DFT results

CoV3Hf2 [R-3m, no. 166]
functional: r2SCAN meta-GGA
formation energy per atom: -0.2 eV atom⁻¹

Ba3OSe2 [P-3m1, no. 164]
functional: OFR2
V/N: 30 Å3/atom

Hg3ZnSTe3 [R3m]
functional: MACE-MPA-0 (machine-learned potential)
remark: without LO-TO splitting
highest optical phonon frequency at Γ: 228 cm⁻¹

GeZr2O6 [Cm, no. 8]
functional: DFT (PBEsol)
Debye temperature from elastic constants: 436.9 K